Simulation summary

Task: estimate the r2SCAN + SOC result for TaFeNiIr in Pmmm.
Answer: orbital contribution to the Ni magnetic moment with spins oriented along the c axis -0.014 Bohr magnetons